Calculated properties

non-crystalline Si3N4 with 4.3 surface NH2 and 4.3 surface NH per square nanometer, reaction Ru(dmbd)(CO)3 → Ru(dmbd)(CO)2* + CO (Ru(dmbd)(CO)3 = tricarbonyl(2,3-dimethylbutadiene)ruthenium), A = 1.16 nm², P = 10 Pa; transition-state theory on r2SCAN+rVV10 (remark: this method missed its lab check on sticking probabilities; its edge-sharing tetrahedra may be unusually reactive; one patch of a glass that a learned potential made; the slab has a lower form); log10 of the net rate per site in s⁻¹, ignoring competing reactions (150 °C): -12.8; log10 of the net rate per site in s⁻¹, ignoring competing reactions (250 °C): -10.5; log10 of the net rate per site in s⁻¹, ignoring competing reactions (350 °C): -8.8; log10 of the net rate per site in s⁻¹, ignoring competing reactions (450 °C): -7.6
Si(100)-2×1:H, with a single H on every dimer atom, reaction Si-H* + Si(nPr)(OMe)3 → Si-OMe* + SiH(nPr)(OMe)2 (Si(nPr)(OMe)3 = trimethoxy(propyl)silane), A = 1.18 nm², P = 10 Pa; transition-state theory on r2SCAN+rVV10 (remark: this method missed its lab check on sticking probabilities); log10 of the net rate per site in s⁻¹, ignoring competing reactions (150 °C): -14.3; log10 of the net rate per site in s⁻¹, ignoring competing reactions (250 °C): -12.4; log10 of the net rate per site in s⁻¹, ignoring competing reactions (350 °C): -11.1; log10 of the net rate per site in s⁻¹, ignoring competing reactions (450 °C): -10.1